* CdZnRu4Y6 (P4/mmm), superlattice period 2 + 2: r²SCAN (remark: doubtful: differences from other cells or methods may come from unequal k-meshes, smearings or other settings) mean distance from Zn to its 14 nearest neighbours 3.243 Å, mean distance from Cd to its 14 nearest neighbours 3.406 Å